Calculated properties

Within r2SCAN, tetragonal Sc2OsPd in P4/mmm, #123 (on the lattice of Sc2OsNi) is found to have a bulk modulus B of 187 GPa.
orthorhombic CsRbAgBi in Amm2, #38 was studied in PET-MAD-S 1.6 (machine-learned potential), where its bulk modulus B equals 15 GPa.
Within SevenNet-0 (machine-learned potential), triclinic BaSbH in P1, #1 is found to have a bulk modulus B of 27 GPa.
Within PBEsol, vacancy-ordered double perovskite Cs2TeI6 is found to have a bulk modulus B of 12 GPa.